- cassiterite (tin dioxide), palladium incorporated on the tin sublattice, charge -1, spin 1/2, about C2h symmetry: DD-PBE0 on HSE06 geometries total spin population on the O atoms 0.33 electrons, total spin population on the Pd atoms 0.65 electrons, total spin population on the Sn atoms 0.01 electrons
- bixbyite yttrium oxide, vacancy-vacancy pair (V_Y–V_O), charge -2, spin 1/2, on the Y site with 6 O at a mean 2.28 Å, about C1 symmetry: DD-PBE0 on HSE06 geometries total spin population on the O atoms 0.29 electrons, total spin population on the Y atoms 0.71 electrons
- baddeleyite (zirconia), technetium incorporated on the zirconium sublattice, charge +1, spin 1, about C1 symmetry: DD-PBE0 on HSE06 geometries total spin population on the O atoms 0.38 electrons, total spin population on the Tc atoms 1.59 electrons, total spin population on the Zr atoms 0.03 electrons
- alpha-quartz silica, oxygen-zirconium pair (O_i–Zr_Si), charge -1, spin 1/2, about C1 symmetry: HSE06 total spin population on the O atoms 1.04 electrons, total spin population on the Si atoms -0.01 electrons, total spin population on the Zr atoms -0.02 electrons
- wurtzite zinc oxide, technetium incorporated on the zinc sublattice, charge +1, spin 2, about Cs symmetry: r2SCAN on HSE06 geometries total spin population on the O atoms 0.70 electrons, total spin population on the Tc atoms 3.17 electrons, total spin population on the Zn atoms 0.13 electrons
- antiferrodistortive strontium titanate, rhodium incorporated on the titanium sublattice, charge +1, spin 1, about C1 symmetry: PBEsol on HSE06 geometries (remark: some of the distortion may be the host's own) total spin population on the O atoms 1.01 electrons, total spin population on the Rh atoms 0.96 electrons, total spin population on the Sr atoms 0.02 electrons, total spin population on the Ti atoms 0.00 electrons